DFT results

1. Ge4Se3S [P-1], Mo on Ge's site, an ordered alloy, on the 2i site with 1 S + 2 Se neighbours at a mean 2.53 Å: r2SCAN+rVV10 (remark: the spin is unsure) Mo site-projected magnetic moment inside the PAW augmentation sphere, defect charge -1 0.99 Bohr magnetons